Relaxed structures from a DFT study of these cases:
- a layer of atomic N on the Si-terminated tetragonal WSi2(112) surface; 9.7 N atoms/nm²
- subsurface interstitial N under the Si-terminated tetragonal WSi2(112) surface
- inward diffusion of N at the Si-terminated tetragonal WSi2(112) surface
- outward diffusion of N at the Si-terminated tetragonal WSi2(112) surface
- the transition state for diffusion of N into the Si-terminated tetragonal WSi2(112) surface

They can include metastable forms, forms that only their symmetry keeps from distorting, and reference structures, such as a clean host or a free molecule. Many lattices were held, and may come from another functional. Learned potentials proposed many of the starting structures, and made any amorphous part.

A slab (8 N, 48 Si and 20 W atoms), relaxed in rev-vdW-DF2 with the first 20 atoms held:
76
Lattice="9.1245 0 0 -4.5622 9.0855 0 0 0 24" pbc="T T F"
Si 2.281 3.577 5.5
Si 6.843 3.577 5.5
Si -2.281 8.12 5.5
Si 2.281 8.12 5.5
Si 0 2.423 6.17
Si 4.562 2.423 6.17
Si 0 6.966 6.17
Si 4.562 6.966 6.17
W 2.281 1.302 6.821
W 6.843 1.302 6.821
W -2.281 5.844 6.821
W 2.281 5.844 6.821
Si 0 0.18 7.473
Si 4.562 0.18 7.473
Si 0 4.723 7.473
Si 4.562 4.723 7.473
Si 2.281 3.569 8.143
Si 6.843 3.569 8.143
Si -2.281 8.111 8.143
Si 2.281 8.111 8.143
W 0.005 2.44 8.8
W 4.558 2.437 8.811
W -0.003 6.978 8.827
W 4.561 6.976 8.798
Si 2.28 1.297 9.411
Si 6.842 1.296 9.415
Si -2.283 5.842 9.423
Si 2.277 5.84 9.422
Si 4.564 0.141 10.125
Si -0.004 0.16 10.11
Si -0.003 4.702 10.142
Si 4.568 4.698 10.125
W 2.272 3.581 10.786
W 6.856 3.566 10.756
W -2.273 8.106 10.767
W 2.267 8.099 10.775
Si -0.008 2.444 11.395
Si 4.563 2.425 11.413
Si 4.546 6.974 11.383
Si -0.004 6.974 11.487
Si 2.289 1.293 12.054
Si 6.839 1.28 12.09
Si -2.272 5.847 12.128
Si 2.249 5.843 12.126
W -0.002 0.164 12.645
W 4.558 0.12 12.743
W 4.591 4.7 12.691
W -0.059 4.666 12.878
Si 6.799 3.529 13.339
Si 2.321 3.613 13.44
Si -2.318 8.128 13.411
Si 2.325 8.132 13.465
Si 0.111 2.28 13.934
Si 4.476 6.936 13.901
Si 4.607 2.349 13.983
Si -0.077 6.887 14.229
W 2.444 1.279 14.629
W 6.784 1.367 14.711
W 2.237 5.787 14.72
W -2.511 5.915 14.765
Si -0.296 4.115 15.625
Si 0.448 8.838 15.632
N -0.603 2.307 15.723
Si 2.699 3.442 15.972
Si 4.48 5.511 16.014
Si -2.539 8.136 15.98
Si 0.655 1.229 16.162
Si 5.968 3.237 16.218
N -1.913 4.528 16.203
N 3.436 0.06 16.275
N 1.284 4.456 16.256
N 1.969 9.041 16.474
N 4.366 3.863 16.635
N 3.225 6.453 16.691
Si 3.331 8.099 16.684
N -4.206 8.777 16.853

A slab (8 N, 48 Si and 20 W atoms), relaxed in rev-vdW-DF2 with the first 20 atoms held:
76
Lattice="9.1245 0 0 -4.5622 9.0855 0 0 0 24" pbc="T T F"
Si 2.281 3.577 5.5
Si 6.843 3.577 5.5
Si -2.281 8.12 5.5
Si 2.281 8.12 5.5
Si 0 2.423 6.17
Si 4.562 2.423 6.17
Si 0 6.966 6.17
Si 4.562 6.966 6.17
W 2.281 1.302 6.821
W 6.843 1.302 6.821
W -2.281 5.844 6.821
W 2.281 5.844 6.821
Si 0 0.18 7.473
Si 4.562 0.18 7.473
Si 0 4.723 7.473
Si 4.562 4.723 7.473
Si 2.281 3.569 8.143
Si 6.843 3.569 8.143
Si -2.281 8.111 8.143
Si 2.281 8.111 8.143
W -0.003 2.437 8.81
W 4.562 2.435 8.803
W 0.001 6.979 8.814
W 4.56 6.981 8.796
Si 2.275 1.295 9.421
Si 6.845 1.296 9.426
Si -2.282 5.839 9.41
Si 2.278 5.839 9.414
Si -0.001 0.171 10.149
Si 4.569 0.154 10.13
Si -0.003 4.682 10.117
Si 4.557 4.699 10.107
W 2.269 3.561 10.763
W 6.853 3.565 10.769
W -2.278 8.109 10.766
W 2.276 8.104 10.781
Si 4.559 2.423 11.416
Si -0.013 6.971 11.445
Si 4.558 6.984 11.385
Si -0.003 2.447 11.489
Si 2.277 1.291 12.105
Si 6.84 1.289 12.129
Si -2.291 5.837 12.052
Si 2.256 5.833 12.057
W 4.544 4.694 12.643
W 4.559 0.144 12.692
W 0.004 0.161 12.722
W -0.006 4.677 12.789
Si 6.765 3.544 13.424
Si 2.307 3.553 13.4
Si 2.253 8.129 13.489
Si -2.283 8.153 13.484
Si 4.586 6.865 13.87
Si 4.565 2.306 14.009
Si 0.035 6.898 14.07
Si 0.023 2.3 14.17
W -2.224 5.833 14.604
W 2.328 1.299 14.736
W 6.798 1.327 14.746
W 2.262 5.809 14.661
Si 0.065 4.378 15.447
Si 6.305 3.573 15.968
Si -1.919 7.774 16.116
N 3.435 0.201 16.22
Si 3.065 3.469 16.181
N 1.645 4.537 16.18
N 3.373 6.64 16.237
Si 0.598 0.267 16.255
Si 5.109 0.278 16.313
N 8.035 0.419 16.317
N -1.408 4.554 16.324
Si 5.019 6.14 16.32
N 4.696 4.271 16.549
Si 2.633 8.076 16.704
N -3.45 7.809 16.978
N 1.109 8.141 17.333

A slab (8 N, 48 Si and 20 W atoms), relaxed in rev-vdW-DF2 with the first 20 atoms held:
76
Lattice="9.1245 0 0 -4.5622 9.0855 0 0 0 24" pbc="T T F"
Si 2.281 3.577 5.5
Si 6.843 3.577 5.5
Si -2.281 8.12 5.5
Si 2.281 8.12 5.5
Si 0 2.423 6.17
Si 4.562 2.423 6.17
Si 0 6.966 6.17
Si 4.562 6.966 6.17
W 2.281 1.302 6.821
W 6.843 1.302 6.821
W -2.281 5.844 6.821
W 2.281 5.844 6.821
Si 0 0.18 7.473
Si 4.562 0.18 7.473
Si 0 4.723 7.473
Si 4.562 4.723 7.473
Si 2.281 3.569 8.143
Si 6.843 3.569 8.143
Si -2.281 8.111 8.143
Si 2.281 8.111 8.143
W -0.001 2.433 8.791
W 4.567 2.432 8.822
W -0.003 6.985 8.802
W 4.563 6.983 8.809
Si 2.285 1.298 9.42
Si 6.842 1.296 9.421
Si -2.282 5.843 9.411
Si 2.279 5.842 9.425
Si -0.001 0.152 10.123
Si 4.565 0.154 10.142
Si 0.004 4.71 10.113
Si 4.564 4.686 10.108
W 2.295 3.558 10.766
W 6.839 3.566 10.75
W -2.275 8.126 10.792
W 2.27 8.103 10.775
Si 0.013 2.432 11.354
Si 0.002 6.988 11.418
Si 4.549 6.975 11.426
Si 4.57 2.436 11.481
Si -2.302 5.844 12.049
Si 2.325 1.294 12.1
Si 6.832 1.309 12.116
Si 2.271 5.816 12.131
W -0.037 0.161 12.694
W -0.001 4.712 12.654
W 4.543 4.688 12.714
W 4.636 0.107 12.867
Si 6.886 3.608 13.386
Si 2.322 8.056 13.351
Si 2.259 3.605 13.503
Si -2.362 8.155 13.522
Si 0.079 2.412 13.816
Si -0.23 6.803 13.985
Si 4.487 6.913 14.056
Si 4.65 2.338 14.155
W -2.51 5.792 14.617
W 2.349 1.307 14.66
W 7.081 1.404 14.735
W 2.293 5.837 14.858
Si 4.275 4.409 15.371
Si 0.348 8.751 15.58
N 0.507 6.921 15.693
Si 0.077 1.174 16.001
Si 7.196 3.601 15.963
N 3.38 0.208 16.241
N 5.726 4.458 16.234
N 1.986 9.076 16.16
Si 1.19 3.975 16.295
Si 3.223 7.805 16.334
Si -2.603 8.264 16.281
N 1.347 2.281 16.39
Si -0.786 5.954 16.361
N -4.329 8.631 16.679
N -0.454 4.332 16.831
N -2.195 6.728 16.792

A slab (8 N, 48 Si and 20 W atoms), relaxed in rev-vdW-DF2 with the first 20 atoms held:
76
Lattice="9.1245 0 0 -4.5622 9.0855 0 0 0 24" pbc="T T F"
Si 2.281 3.577 5.5
Si 6.843 3.577 5.5
Si -2.281 8.12 5.5
Si 2.281 8.12 5.5
Si 0 2.423 6.17
Si 4.562 2.423 6.17
Si 0 6.966 6.17
Si 4.562 6.966 6.17
W 2.281 1.302 6.821
W 6.843 1.302 6.821
W -2.281 5.844 6.821
W 2.281 5.844 6.821
Si 0 0.18 7.473
Si 4.562 0.18 7.473
Si 0 4.723 7.473
Si 4.562 4.723 7.473
Si 2.281 3.569 8.143
Si 6.843 3.569 8.143
Si -2.281 8.111 8.143
Si 2.281 8.111 8.143
W -0.001 2.436 8.795
W 4.562 2.434 8.812
W -0.003 6.983 8.813
W 4.564 6.982 8.807
Si 2.281 1.301 9.422
Si 6.84 1.294 9.406
Si -2.281 5.838 9.412
Si 2.278 5.833 9.425
Si 0.009 0.159 10.116
Si 4.561 0.162 10.131
Si 0 4.698 10.144
Si 4.559 4.688 10.102
W 6.841 3.567 10.747
W 2.276 3.573 10.772
W -2.27 8.112 10.79
W 2.272 8.101 10.771
Si -0.002 2.434 11.388
Si 0.004 6.969 11.412
Si 4.553 6.973 11.421
Si 4.542 2.448 11.471
Si 6.817 1.276 12.027
Si 2.303 1.314 12.105
Si -2.29 5.829 12.071
Si 2.258 5.825 12.141
W 4.548 0.139 12.738
W -0.011 0.169 12.66
W 4.553 4.712 12.701
W -0.011 4.68 12.767
Si 6.796 3.502 13.365
Si 2.307 8.133 13.388
Si -2.323 8.153 13.53
Si 2.28 3.65 13.573
Si 0.082 2.32 13.95
Si -0.115 6.891 13.981
Si 4.582 6.953 14.013
Si 4.617 2.423 14.174
W 6.813 1.229 14.611
W -2.378 5.747 14.643
W 2.388 1.306 14.675
W 2.404 5.967 14.834
Si 4.541 4.717 15.293
N -0.834 2.236 15.713
Si -1.131 3.946 15.715
N 0.624 7.103 15.684
Si 0.499 8.9 15.776
Si -2.54 8.363 16.23
N 3.484 0.231 16.289
Si 0.57 1.389 16.315
Si 1.597 4.217 16.432
Si 3.311 8.036 16.383
N 6.636 0.187 16.458
Si -0.63 6.174 16.451
N 1.785 2.542 16.622
N -2.189 6.758 16.706
N -4.244 8.795 16.811
N -0.057 4.627 16.977

A slab (8 N, 48 Si and 20 W atoms), relaxed in rev-vdW-DF2 with the first 20 atoms held:
76
Lattice="9.1245 0 0 -4.5622 9.0855 0 0 0 24" pbc="T T F"
Si 2.281 3.577 5.5
Si 6.843 3.577 5.5
Si -2.281 8.12 5.5
Si 2.281 8.12 5.5
Si 0 2.423 6.17
Si 4.562 2.423 6.17
Si 0 6.966 6.17
Si 4.562 6.966 6.17
W 2.281 1.302 6.821
W 6.843 1.302 6.821
W -2.281 5.844 6.821
W 2.281 5.844 6.821
Si 0 0.18 7.473
Si 4.562 0.18 7.473
Si 0 4.723 7.473
Si 4.562 4.723 7.473
Si 2.281 3.569 8.143
Si 6.843 3.569 8.143
Si -2.281 8.111 8.143
Si 2.281 8.111 8.143
W 0.001 2.433 8.793
W 4.564 2.433 8.826
W -0.004 6.984 8.807
W 4.566 6.981 8.813
Si 2.286 1.295 9.417
Si 6.844 1.298 9.42
Si -2.28 5.842 9.416
Si 2.28 5.837 9.414
Si 0.005 0.153 10.122
Si 4.569 0.155 10.142
Si 0.003 4.708 10.118
Si 4.556 4.685 10.115
W 2.29 3.564 10.774
W 6.834 3.563 10.757
W -2.268 8.12 10.795
W 2.279 8.108 10.763
Si 0.009 2.434 11.359
Si 0.008 6.993 11.417
Si 4.566 6.962 11.412
Si 4.562 2.431 11.482
Si 2.337 1.299 12.106
Si 6.846 1.296 12.119
Si -2.296 5.85 12.084
Si 2.271 5.829 12.08
W 0.004 0.153 12.683
W -0.013 4.711 12.665
W 4.556 4.672 12.737
W 4.62 0.128 12.87
Si 6.814 3.582 13.341
Si 2.332 8.113 13.354
Si 2.247 3.615 13.524
Si -2.317 8.135 13.501
Si 0.131 2.371 13.824
Si -0.125 6.819 13.988
Si 4.547 6.888 14
Si 4.624 2.388 14.226
W 2.355 1.287 14.673
W -2.462 5.771 14.701
W 2.326 5.954 14.679
W 7.099 1.393 14.769
Si 4.508 4.572 15.503
Si 0.29 8.738 15.608
Si -1.453 3.625 15.705
N 0.592 6.938 15.736
Si 0.117 1.158 16.082
Si 3.17 8.01 16.057
N 3.25 0.026 16.194
N 6.418 0.11 16.286
Si 1.594 3.788 16.266
Si -2.625 7.966 16.31
N 3.041 4.681 16.447
Si -0.621 5.898 16.381
N 1.485 2.108 16.511
N -4.288 8.57 16.615
N -0.044 4.306 16.687
N -2.098 6.486 16.951

A slab (8 N, 48 Si and 20 W atoms), relaxed in rev-vdW-DF2 with the first 20 atoms held:
76
Lattice="9.1245 0 0 -4.5622 9.0855 0 0 0 24" pbc="T T F"
Si 2.281 3.577 5.5
Si 6.843 3.577 5.5
Si -2.281 8.12 5.5
Si 2.281 8.12 5.5
Si 0 2.423 6.17
Si 4.562 2.423 6.17
Si 0 6.966 6.17
Si 4.562 6.966 6.17
W 2.281 1.302 6.821
W 6.843 1.302 6.821
W -2.281 5.844 6.821
W 2.281 5.844 6.821
Si 0 0.18 7.473
Si 4.562 0.18 7.473
Si 0 4.723 7.473
Si 4.562 4.723 7.473
Si 2.281 3.569 8.143
Si 6.843 3.569 8.143
Si -2.281 8.111 8.143
Si 2.281 8.111 8.143
W 0.001 2.436 8.807
W 4.566 2.436 8.819
W 0.003 6.983 8.818
W 4.559 6.984 8.822
Si 2.287 1.302 9.419
Si 6.843 1.296 9.42
Si -2.279 5.842 9.408
Si 2.277 5.843 9.431
Si 0.001 0.155 10.135
Si 4.564 0.158 10.097
Si 0.006 4.706 10.136
Si 4.56 4.69 10.098
W 2.29 3.564 10.784
W 6.846 3.573 10.765
W -2.279 8.126 10.793
W 2.282 8.116 10.811
Si 0.014 2.424 11.359
Si 0.004 6.983 11.428
Si 4.556 6.978 11.426
Si 4.577 2.423 11.463
Si 2.329 1.291 12.085
Si 6.842 1.303 12.105
Si 2.268 5.831 12.146
Si -2.286 5.853 12.061
W 4.613 0.078 12.748
W 0.004 4.707 12.73
W 4.546 4.696 12.698
W 0.003 0.2 12.764
Si 2.324 3.56 13.432
Si 6.8 3.574 13.356
Si 2.312 8.085 13.448
Si -2.321 8.1 13.471
Si 0.014 2.481 13.837
Si 4.496 6.912 14.015
Si -0.192 6.841 14.054
Si 4.565 2.689 14.374
W -2.522 5.78 14.626
W 2.527 1.206 14.691
W 6.876 1.326 14.717
N 4.676 0.865 14.756
W 2.264 5.873 14.838
Si 4.43 4.759 15.437
Si -0.014 0.893 15.702
Si 7.254 3.536 15.836
N 0.413 6.978 15.819
N 1.133 2.196 15.924
Si 1.137 3.928 16.054
Si 0.207 8.761 16.1
Si 3.003 7.803 16.322
Si -2.795 7.873 16.343
Si -0.835 5.863 16.397
N -1.516 9.043 16.399
N 6.422 0.024 16.535
N 4.678 8.475 16.595
N -0.421 4.232 16.774
N -2.311 6.398 17.003

A slab (8 N, 48 Si and 20 W atoms), relaxed in rev-vdW-DF2 with the first 20 atoms held:
76
Lattice="9.1245 0 0 -4.5622 9.0855 0 0 0 24" pbc="T T F"
Si 2.281 3.577 5.5
Si 6.843 3.577 5.5
Si -2.281 8.12 5.5
Si 2.281 8.12 5.5
Si 0 2.423 6.17
Si 4.562 2.423 6.17
Si 0 6.966 6.17
Si 4.562 6.966 6.17
W 2.281 1.302 6.821
W 6.843 1.302 6.821
W -2.281 5.844 6.821
W 2.281 5.844 6.821
Si 0 0.18 7.473
Si 4.562 0.18 7.473
Si 0 4.723 7.473
Si 4.562 4.723 7.473
Si 2.281 3.569 8.143
Si 6.843 3.569 8.143
Si -2.281 8.111 8.143
Si 2.281 8.111 8.143
W -0.002 2.429 8.796
W 4.566 2.437 8.796
W 0.002 6.982 8.802
W 4.562 6.986 8.813
Si 2.281 1.298 9.415
Si 6.843 1.294 9.423
Si -2.278 5.844 9.413
Si 2.28 5.843 9.428
Si 0.004 0.152 10.144
Si 4.568 0.159 10.099
Si 0.008 4.701 10.115
Si 4.563 4.688 10.1
W 2.282 3.564 10.767
W 6.853 3.563 10.753
W -2.275 8.113 10.794
W 2.278 8.102 10.815
Si 0.008 2.422 11.38
Si 4.563 2.427 11.443
Si 0.015 6.968 11.416
Si 4.561 6.974 11.434
Si 2.31 1.308 12.091
Si 6.843 1.309 12.109
Si -2.283 5.838 12.062
Si 2.273 5.794 12.129
W -0.012 0.168 12.738
W 4.505 0.154 12.654
W 0.014 4.677 12.675
W 4.575 4.689 12.699
Si 6.852 3.541 13.352
Si 2.392 8.022 13.442
Si 2.32 3.6 13.534
Si -2.297 8.146 13.54
Si 0.166 2.392 13.885
Si -0.19 6.762 14.005
Si 4.646 2.41 14.12
Si 4.572 6.89 14.065
N 1.201 9.049 14.331
W -2.42 5.731 14.639
W 2.459 1.28 14.691
W 7.199 1.358 14.898
W 2.382 5.816 14.856
Si 4.528 4.616 15.308
N 0.607 6.877 15.739
Si -1.513 3.609 15.791
Si 0.632 8.641 15.94
Si 0.263 1.169 16.09
N 3.561 0.096 16.228
Si -2.438 8.168 16.258
Si 1.437 3.94 16.361
Si -0.673 5.878 16.38
N 1.57 2.244 16.48
Si 3.414 7.793 16.497
N 2.226 9.079 16.57
N -4.113 8.6 16.716
N -2.133 6.592 16.8
N -0.218 4.299 16.881

A slab (8 N, 48 Si and 20 W atoms), relaxed in rev-vdW-DF2 with the first 20 atoms held:
76
Lattice="9.1245 0 0 -4.5622 9.0855 0 0 0 24" pbc="T T F"
Si 2.281 3.577 5.5
Si 6.843 3.577 5.5
Si -2.281 8.12 5.5
Si 2.281 8.12 5.5
Si 0 2.423 6.17
Si 4.562 2.423 6.17
Si 0 6.966 6.17
Si 4.562 6.966 6.17
W 2.281 1.302 6.821
W 6.843 1.302 6.821
W -2.281 5.844 6.821
W 2.281 5.844 6.821
Si 0 0.18 7.473
Si 4.562 0.18 7.473
Si 0 4.723 7.473
Si 4.562 4.723 7.473
Si 2.281 3.569 8.143
Si 6.843 3.569 8.143
Si -2.281 8.111 8.143
Si 2.281 8.111 8.143
W -0.008 2.436 8.788
W 4.571 2.429 8.831
W 0.003 6.988 8.817
W 4.559 6.985 8.817
Si 2.288 1.302 9.415
Si 6.843 1.292 9.422
Si -2.283 5.846 9.415
Si 2.282 5.84 9.425
Si 0.001 0.155 10.096
Si 0.004 4.706 10.116
Si 4.561 4.689 10.103
Si 4.567 0.154 10.15
W 2.294 3.555 10.757
W 6.84 3.556 10.757
W -2.274 8.13 10.788
W 2.276 8.099 10.81
Si 0.012 2.441 11.355
Si -0.018 6.978 11.427
Si 4.554 6.983 11.447
Si 4.567 2.431 11.491
Si 2.335 1.319 12.11
Si 6.834 1.285 12.096
Si 2.268 5.762 12.119
Si -2.31 5.851 12.065
W 0.046 0.219 12.658
W -0.02 4.704 12.673
W 4.543 4.678 12.702
W 4.598 0.121 12.9
Si 6.836 3.592 13.335
Si 2.08 7.907 13.349
Si 2.303 3.578 13.53
Si -2.344 8.142 13.488
Si 0.154 2.437 13.858
Si -0.231 6.787 14.045
Si 4.464 6.851 14.097
Si 4.653 2.385 14.264
N 3.508 8.548 14.282
W -2.538 5.795 14.647
W 2.336 1.298 14.682
W 7.138 1.397 14.715
W 2.225 5.78 14.826
Si 4.413 4.581 15.349
Si 0.269 8.718 15.677
Si -1.755 3.616 15.789
N 0.45 6.895 15.789
Si 3.143 7.949 16.093
N 3.224 0.079 16.244
Si 0.075 1.25 16.168
N 6.401 0.063 16.276
Si 1.283 3.95 16.316
Si -0.822 5.89 16.415
Si -2.69 8.083 16.383
N 1.435 2.254 16.472
N -4.331 8.659 16.685
N -0.389 4.277 16.823
N -2.287 6.543 16.918

A slab (8 N, 48 Si and 20 W atoms), relaxed in rev-vdW-DF2 with the first 20 atoms held:
76
Lattice="9.1245 0 0 -4.5622 9.0855 0 0 0 24" pbc="T T F"
Si 2.281 3.577 5.5
Si 6.843 3.577 5.5
Si -2.281 8.12 5.5
Si 2.281 8.12 5.5
Si 0 2.423 6.17
Si 4.562 2.423 6.17
Si 0 6.966 6.17
Si 4.562 6.966 6.17
W 2.281 1.302 6.821
W 6.843 1.302 6.821
W -2.281 5.844 6.821
W 2.281 5.844 6.821
Si 0 0.18 7.473
Si 4.562 0.18 7.473
Si 0 4.723 7.473
Si 4.562 4.723 7.473
Si 2.281 3.569 8.143
Si 6.843 3.569 8.143
Si -2.281 8.111 8.143
Si 2.281 8.111 8.143
W -0.007 2.434 8.802
W 4.576 2.427 8.83
W -0.001 6.995 8.818
W 4.563 6.994 8.81
Si 2.284 1.261 9.417
Si 6.842 1.289 9.437
Si -2.278 5.851 9.414
Si 2.277 5.846 9.456
Si 0 0.154 10.146
Si -0.001 4.729 10.116
Si 4.565 4.707 10.076
Si 4.563 0.153 10.164
W 2.299 3.488 10.656
W 6.845 3.584 10.767
W -2.268 8.138 10.8
W 2.26 8.088 10.856
Si 0.001 2.421 11.375
Si 4.543 6.96 11.42
Si 4.571 2.397 11.498
Si -0.003 7.003 11.45
Si -2.319 5.881 12.06
Si 2.326 1.33 12.151
Si 6.832 1.325 12.155
N 2.309 4.358 12.466
Si 2.246 6.142 12.499
W -0.029 0.166 12.711
W -0.014 4.736 12.711
W 4.587 4.672 12.651
W 4.607 0.138 12.952
Si 6.843 3.631 13.376
Si -2.36 8.184 13.499
Si 2.332 8.285 13.629
Si 0.06 2.41 13.837
Si 2.153 3.733 14.115
Si -0.221 6.874 14.089
Si 4.441 6.917 14.052
Si 4.574 2.454 14.246
W -2.53 5.83 14.612
W 2.278 1.363 14.73
W 7.004 1.503 14.79
W 2.201 6.033 15.143
Si 4.4 4.747 15.329
Si 0.187 8.832 15.739
Si 7.254 3.689 15.902
N 0.383 7.019 15.9
Si -0.006 1.302 16.087
N 3.14 0.174 16.306
N 6.293 0.221 16.423
Si 3.005 8.089 16.367
Si -2.788 8.194 16.404
N 1.295 2.348 16.523
Si -0.916 5.992 16.457
Si 1.166 4.053 16.6
N 4.68 8.733 16.716
N -2.406 6.638 16.896
N -0.521 4.391 16.953

A slab (8 N, 48 Si and 20 W atoms), relaxed in rev-vdW-DF2 with the first 20 atoms held:
76
Lattice="9.1245 0 0 -4.5622 9.0855 0 0 0 24" pbc="T T F"
Si 2.281 3.577 5.5
Si 6.843 3.577 5.5
Si -2.281 8.12 5.5
Si 2.281 8.12 5.5
Si 0 2.423 6.17
Si 4.562 2.423 6.17
Si 0 6.966 6.17
Si 4.562 6.966 6.17
W 2.281 1.302 6.821
W 6.843 1.302 6.821
W -2.281 5.844 6.821
W 2.281 5.844 6.821
Si 0 0.18 7.473
Si 4.562 0.18 7.473
Si 0 4.723 7.473
Si 4.562 4.723 7.473
Si 2.281 3.569 8.143
Si 6.843 3.569 8.143
Si -2.281 8.111 8.143
Si 2.281 8.111 8.143
W -0.015 2.431 8.804
W 4.565 2.429 8.793
W -0.001 6.987 8.846
W 4.581 6.99 8.854
Si 2.237 1.318 9.358
Si 6.857 1.287 9.435
Si -2.267 5.838 9.44
Si 2.276 5.841 9.444
Si 4.636 0.156 10.017
Si -0.005 4.698 10.141
Si 4.548 4.69 10.095
Si 0.001 0.141 10.156
W 6.839 3.522 10.782
W 2.247 3.563 10.765
W 2.278 8.083 10.838
W -2.226 8.112 10.853
Si -0.016 2.404 11.376
Si 4.523 2.476 11.369
Si 0.056 6.924 11.502
Si 4.597 6.935 11.461
N 3.807 0.702 11.582
Si -2.266 5.803 12.11
Si 6.856 1.229 12.177
Si 2.212 1.388 12.155
Si 2.301 5.754 12.171
W 0.034 0.112 12.724
W 0.018 4.647 12.716
W 4.576 4.607 12.727
W 0.236 9.003 13.191
Si 6.872 3.511 13.378
Si 2.449 7.97 13.466
Si 2.328 3.538 13.578
Si -2.31 8.065 13.612
Si 0.123 2.343 13.873
Si 4.559 6.797 14.076
Si -0.096 6.682 14.155
Si 4.676 2.294 14.286
W 2.402 1.221 14.712
W -2.446 5.698 14.685
W 7.103 1.287 14.795
W 2.372 5.731 14.922
Si 4.516 4.488 15.348
Si 0.362 8.601 15.747
Si -1.7 3.507 15.842
N 0.564 6.769 15.922
Si 0.087 1.058 16.077
N 1.996 8.989 16.34
N -1.255 9.082 16.325
N 1.41 2.124 16.426
Si 1.312 3.829 16.35
Si 3.208 7.709 16.408
Si -2.598 7.989 16.379
Si -0.742 5.786 16.496
N 4.842 8.493 16.677
N -0.342 4.161 16.886
N -2.223 6.442 16.939

A slab (8 N, 48 Si and 20 W atoms), relaxed in rev-vdW-DF2 with the first 20 atoms held:
76
Lattice="9.1245 0 0 -4.5622 9.0855 0 0 0 24" pbc="T T F"
Si 2.281 3.577 5.5
Si 6.843 3.577 5.5
Si -2.281 8.12 5.5
Si 2.281 8.12 5.5
Si 0 2.423 6.17
Si 4.562 2.423 6.17
Si 0 6.966 6.17
Si 4.562 6.966 6.17
W 2.281 1.302 6.821
W 6.843 1.302 6.821
W -2.281 5.844 6.821
W 2.281 5.844 6.821
Si 0 0.18 7.473
Si 4.562 0.18 7.473
Si 0 4.723 7.473
Si 4.562 4.723 7.473
Si 2.281 3.569 8.143
Si 6.843 3.569 8.143
Si -2.281 8.111 8.143
Si 2.281 8.111 8.143
W 0.013 2.435 8.801
W 4.561 2.429 8.796
W -0.001 6.986 8.848
W 4.549 6.987 8.847
Si 2.274 1.288 9.428
Si 6.883 1.308 9.361
Si -2.278 5.844 9.427
Si 2.264 5.835 9.457
Si 4.514 0.158 10.036
Si 0.006 0.138 10.143
Si 0.007 4.705 10.149
Si 4.565 4.694 10.092
W 6.876 3.572 10.744
W 2.282 3.511 10.813
W -2.269 8.102 10.84
W 2.251 8.081 10.826
Si 0.027 2.401 11.365
Si 4.594 2.487 11.365
Si -0.036 6.942 11.523
Si 4.507 6.926 11.453
N 5.313 0.749 11.625
Si 2.27 1.223 12.143
Si 6.953 1.377 12.126
Si -2.338 5.802 12.112
Si 2.227 5.773 12.197
W 9.063 0.098 12.708
W -0.042 4.645 12.72
W 4.509 4.599 12.72
W -0.157 9.008 13.253
Si 6.792 3.522 13.391
Si 2.25 3.512 13.547
Si 2.265 8.032 13.51
Si -2.47 8.009 13.594
Si 0.03 2.328 13.857
Si 4.41 6.794 14.059
Si -0.277 6.667 14.183
Si 4.576 2.331 14.345
W 2.296 1.192 14.722
W -2.611 5.68 14.71
W 6.961 1.303 14.751
W 2.209 5.753 14.898
Si 4.342 4.511 15.373
Si 0.152 8.589 15.792
Si 7.245 3.472 15.885
N 0.397 6.758 15.942
Si -0.068 1.042 16.041
Si 1.165 3.818 16.32
Si 2.995 7.766 16.321
N 1.264 2.108 16.389
Si -2.789 7.923 16.395
N -1.463 9.037 16.382
N 1.769 9.027 16.354
Si -0.902 5.761 16.515
N 4.659 8.481 16.648
N -0.479 4.139 16.88
N -2.388 6.393 16.986

A slab (8 N, 48 Si and 20 W atoms), relaxed in rev-vdW-DF2 with the first 20 atoms held:
76
Lattice="9.1245 0 0 -4.5622 9.0855 0 0 0 24" pbc="T T F"
Si 2.281 3.577 5.5
Si 6.843 3.577 5.5
Si -2.281 8.12 5.5
Si 2.281 8.12 5.5
Si 0 2.423 6.17
Si 4.562 2.423 6.17
Si 0 6.966 6.17
Si 4.562 6.966 6.17
W 2.281 1.302 6.821
W 6.843 1.302 6.821
W -2.281 5.844 6.821
W 2.281 5.844 6.821
Si 0 0.18 7.473
Si 4.562 0.18 7.473
Si 0 4.723 7.473
Si 4.562 4.723 7.473
Si 2.281 3.569 8.143
Si 6.843 3.569 8.143
Si -2.281 8.111 8.143
Si 2.281 8.111 8.143
W 0 2.436 8.797
W 4.566 2.435 8.802
W -0.003 6.981 8.81
W 4.564 6.98 8.811
Si 2.283 1.299 9.413
Si 6.845 1.293 9.418
Si -2.279 5.842 9.413
Si 2.276 5.842 9.429
Si 4.571 0.146 10.128
Si 0.003 0.158 10.126
Si 0.006 4.707 10.138
Si 4.556 4.694 10.106
W 2.285 3.571 10.782
W 6.84 3.569 10.763
W -2.284 8.119 10.787
W 2.291 8.102 10.788
Si 0.003 2.443 11.366
Si 4.567 2.419 11.379
Si 0.009 6.977 11.419
Si 4.552 6.971 11.404
Si 2.306 1.296 12.083
Si 6.848 1.297 12.111
Si -2.289 5.858 12.074
Si 2.268 5.84 12.158
W 4.606 0.126 12.72
W -0.016 0.158 12.697
W -0.011 4.734 12.73
W 4.547 4.655 12.738
Si 6.816 3.592 13.345
Si 2.299 8.155 13.446
Si 2.266 3.612 13.526
Si -2.282 8.159 13.493
Si 0.105 2.398 13.812
Si 4.531 2.365 13.948
Si 4.541 6.934 13.958
Si -0.143 6.941 14.055
W 2.366 1.291 14.655
W -2.449 5.797 14.661
W 7.033 1.436 14.826
W 2.32 5.913 14.851
Si 4.507 4.915 15.376
N 5 1.871 15.572
Si -1.514 3.685 15.731
N 0.515 7.09 15.755
Si 4.839 0.067 15.936
Si 0.115 1.113 15.954
Si 3.131 7.872 16.25
N 3.128 0.047 16.291
Si 1.355 3.956 16.252
Si -2.688 7.971 16.328
N 6.543 0.077 16.445
N 1.379 2.25 16.36
Si -0.674 5.998 16.423
N 4.786 8.547 16.6
N -0.242 4.373 16.834
N -2.2 6.481 16.947
